DFT results

amorphous HfO2 with 6.7 F per nm², surface Hf atom (bonded to 3 O and 4 F, and to N of the adsorbate; 2.6 Å below the adsorbate-free surface's top heavy atom) beside intact adsorbed SiMe2(NMe2)2, coverage 0.84 per nm² by HSE06 ΔSCF on r2SCAN+rVV10 geometries (remark: its lab check passed, but had no case like this; one small patch, and a learned potential made the glass; the surface is metastable, as it has a lower form; less sure for a transition metal in a compound) => Hf 4f7/2 chemical shift referenced to the substrate's own Hf 4f7/2 line 0.87 eV